Calculated properties

Formula; Symmetry; Theory; Remark; Formation energy [eV per atom]
PdPtIr2Si4; Pm; r2SCAN; doubtful: it includes the strain energy of another functional's geometry; -0.73
Sn2LaNaO6; C2/m; PBE; -; -2.03
AgLiB2Si2; P-3m1; PET-OMAD-S (machine-learned potential); -; 0.15
Al6Se7; P21/m; LDA; -; -0.68
NiCdF4; I4/mcm; PBE+U; -; -2.33
NaPt3B; P6/mmm; r2SCAN; -; -0.51
GeTeO4; Cmmm; PBEsol; -; -1.24
TaCrN2; R-3m; PBEsol; -; -0.80
Pb2SeCTe5; P3m1; SevenNet-0 (machine-learned potential); doubtful: it includes the strain energy of another functional's geometry; 0.42
FeGaO3; R-3; WC; doubtful: it includes the strain energy of another functional's geometry; -1.51
Li2BaSi4; Ima2; PET-OMat-S (machine-learned potential); -; -0.19
Ga2SeS; R3m; SevenNet-l3i5+D3(BJ) (machine-learned potential); -; -0.64
TiCrSr2O6; Fm-3m; PBEsol; -; -2.91
ZnSn3O4; P-1; LDA; -; -1.44
MoTa5C6; P-3m1; PET-MAD-S 1.6 (machine-learned potential); -; -0.60
GaBSb2; R3m; r2SCAN; -; 0.22
CdSnGe2N4; Cm; PBE; doubtful: it includes the strain energy of another functional's geometry; 0.26
CuAsCl4; C2/m; PBE; doubtful: it includes the strain energy of another functional's geometry; -0.51
Sn2Ge3Si3; Pm; PET-OMat-S (machine-learned potential); -; 0.11
Co6LaNaO8; Pm-3; PBE+U; -; -1.57
In6P5As; Cm; WC; doubtful: it includes the strain energy of another functional's geometry; -0.08
SnCdO2; P4mm; rev-vdW-DF2; -; -1.12
Sc2CaSi2; P4mm; MS2; doubtful: it includes the strain energy of another functional's geometry; -0.26
NiAsSe; Immm; PBE; doubtful: it includes the strain energy of another functional's geometry; -0.05